First-principles data

| Compound | Symmetry | Functional | Result |
|---|---|---|---|
| LaAg2BiS4 | No. 10 | r2SCAN | ΔHf -0.93 eV per atom |
| Y3Ag2 | Pbam | r2SCAN | distance between nearest silver atoms 2.96 Å; nearest-neighbour bond length d(Y–Ag) 2.99 Å |
| KHSiO3 | Cmce | r2SCAN | average Bader volume of K 19.8 Å^3; average Bader volume of H 1.2 Å^3; average Bader volume of Si 2.8 Å^3; average Bader volume of O 17.9 Å^3 |
| Pd4Ag3Te | No. 139 | r2SCAN | electronic density of states N(EF) with SO coupling 0.42 per eV per atom |
| CaZr(SO4)3 | R3c | HSE06 | calculated band gap 5.91 eV |
| Sc3HfCu4 | No. 166 | r2SCAN | Fermi-level DOS projected onto Sc 3d orbitals (per eV per Sc atom) 0.76; Fermi-level DOS projected onto Hf 5d orbitals (per eV per Hf atom) 1.19; Fermi-level DOS projected onto Cu 3d orbitals (per eV per Cu atom) 0.12 |
| K3ZnH5 | I4/mcm | r2SCAN | electron band mass 0.80 m_0 |
| Y6RhAg5 | No. 65 | r2SCAN | n(Y 4d) per atom summed over filled states 2.1; barycentre of the filled part of the Y 4d band referenced to the Fermi energy -1.95 eV; n(Rh 4d) per atom summed over filled states 8.4; barycentre of the filled part of the Rh 4d band referenced to the Fermi energy -2.33 eV; n(Ag 4d) per atom summed over filled states 9.7; barycentre of the filled part of the Ag 4d band referenced to the Fermi energy -5.25 eV |
| SrCaIr4 | F-43m | r2SCAN | distance between nearest iridium atoms 2.69 Å; nearest-neighbour bond length d(Ca–Ir) 3.16 Å; nearest-neighbour bond length d(Sr–Ir) 3.16 Å |
| SrBr2 (strontium bromide) | No. 85 | r2SCAN+rVV10 | K/μ 1.89; longitudinal elastic wave velocity (vl) 3.31 km s⁻¹; shear-wave speed cs 1.84 km s⁻¹; mean sound velocity vm 2.05 km s⁻¹; Debye temperature θD 193 K; κ_min 0.39 W/(m·K) |
| tetrarooseveltite (bismuth(III) arsenate) | - | r2SCAN | elastic stiffness C16 -32.5 GPa |
| KVCl2F2 | No. 65 | r2SCAN+U | energy above the convex hull 13 meV per atom; mass per unit volume 2.70 g cm⁻³ |